First-principles data

Within r²SCAN, orthorhombic Al<sub>2</sub>GeSe (Pmmm, no. 47) is found to have a V/N of 18.9 A^3/atom.

Within PET-OMat-S (machine-learned potential), CoNi (P-6m2) is found to have a V/N of 10.8 A^3/atom.